Computed values

Calculations on the point defect Va_Ni⁰ (site 3 of 3) in Y4Ni3Bi8 (No. 115) (30-atom cell, chemical potentials of the pure elements) with PET-OMat-S (machine-learned potential) yield a defect formation enthalpy ΔHf of 0.44 eV. Calculations on the point defect Va_Al⁰ in PdAl4Si (No. 141) (48-atom cell, chemical potentials of the pure elements) with HSE06 (remark: doubtful: it includes the strain energy of another functional's geometry) yield a defect formation enthalpy ΔHf of 1.21 eV.